{"formula": "CH2OH on Ru(0001) with 1.3 dmpd nm⁻² preadsorbed", "case": "1.59 nm² cell, dmpd: 2,4-dimethylpentadienyl", "xc": "rev-vdW-DF2", "remark": "this method missed its lab check on clean surfaces; the clean surface's cell may differ in width", "ΔE_ads relative to the clean surface (positive = weaker adsorption) [eV]": 0.11}